* Ag7Cu3 [No. 123]: DFT (PBEsol) average DOS within approximately ±0.2 eV of the Fermi level 0.291 states/eV per atom